According to RPBE//rev-vdW-DF2, SiH₄* → SiH₃* + H* on Mo(110) already carrying 10.7 × 10¹⁴ F adatoms/cm² (1.12 nm² cell) (remark: the layer has a lower arrangement that the search missed; the layer rearranges into a higher form than its reference, and a lower one may exist; the top lies below the separated reactants or products) has an energy of the transition state relative to the gas-phase reactant of -0.63 eV.

According to r2SCAN+rVV10//rev-vdW-DF2, the reaction HCOOH* → HCO* + OH* on Ru(0001) precovered with 1.9 (EtCp) per nm² (1.59 nm² cell) (remark: the same calculation in rev-vdW-DF2 missed its lab check on clean surfaces' barriers; any barrier to entering the layer is left out) has an energy of the transition state relative to the gas-phase reactant of -0.70 eV.